Simulation summary

At the hybrid DFT (HSE06) level, a C dangling bond (backed by three Si, a C adatom over a second-layer C) near the interface of nitrided SiO2 on the polar faces of 4H-SiC (0.5 Å into the amorphous SiO2 from interface 1, the Si face, (0001), of 4H-SiC against nitrided SiO2, total charge 0, reaction: C• + H2 → C-H + H) (remark: one path at one site in one model; this method missed its lab check) shows an initial-state energy on the reaction path, measured from the bare neutral dangling bond and isolated H2 of 0.05 eV, an energy of the transition state with respect to the neutral dangling bond plus free H2 of 0.37 eV, a FS energy referenced to the separated reactants, neutral dangling bond and gas-phase H2 of -0.06 eV and an energy of the separated products relative to the separated reactants of -0.10 eV. At the HISS level, a Si dangling bond (backed by three Si, a model of the Pb1 centre) near the interface of SiO2/Si(001) (model 2) (1.1 Å into the Si from interface 2, total charge 0, reaction: Si• + H2 → Si-H + H) (remark: one path at one site in one model; the released atom ends up bonded, not free; the same calculation in HSE06 missed its lab check) shows an initial-state energy on the reaction path, measured from the bare neutral dangling bond and isolated H2 of 0.20 eV, an energy of the transition state with respect to the neutral dangling bond plus free H2 of 1.40 eV, a FS energy referenced to the separated reactants, neutral dangling bond and gas-phase H2 of 0.61 eV and an energy of the separated products relative to the separated reactants of 1.15 eV.